First-principles data

Calculations on Cr at the Zr position in ZrO<sub>2</sub> (Pca2<sub>1</sub>, no. 29) with HSE06 hybrid DFT (remark: less sure for a partly filled d or f shell; the host's gap may be too narrow; this method missed its lab check) yield a transition level ε(2+/1+) measured from the VBM of 0.43 eV, a transition level ε(2+/1+) measured down from the CBM of 5.10 eV, a transition level ε(1+/0) measured from the VBM of 1.14 eV, a transition level ε(1+/0) measured down from the CBM of 4.38 eV, a transition level ε(0/1-) measured from the VBM of 1.67 eV and a transition level ε(0/1-) measured down from the CBM of 3.85 eV.
With DD-RSH-CAM, we obtain for substitutional Sr in α-Ge (remark: an unsure finite-size correction; not converged with the cell's size; spin-orbit coupling matters here, and is left out; a charge may not be stable; this method missed its lab check) a transition level ε(0/1-) measured from the VBM of 0.19 eV, a transition level ε(0/1-) measured down from the CBM of 0.52 eV, a transition level ε(1-/2-) measured from the VBM of 0.33 eV and a transition level ε(1-/2-) measured down from the CBM of 0.38 eV.